First-principles data

tetragonal Na2PtH4 [No. 139]
functional: PBE
calculated band gap: 2.01 eV